Simulation summary

The 12 O atoms (those within 4 Å of the defect) at an O vacancy (charge +2; the missing O was bonded to 2 In and 2 Ga; nearest metals Ga at 2.0 Å, Ga at 2.3 Å, In at 2.5 Å, In at 2.5 Å and Ga at 3.0 Å) in amorphous InGaZnO4 (cooled at 3 K/ps) was studied in r²SCAN (remark: not checked against measurements; a learned potential made the glass; without the cell's charged background, about 0.2 eV higher per unit of positive charge), where its mean initial-state ΔE$_{B}$(O 1s) relative to the same atoms with no defect equals 0.26 eV.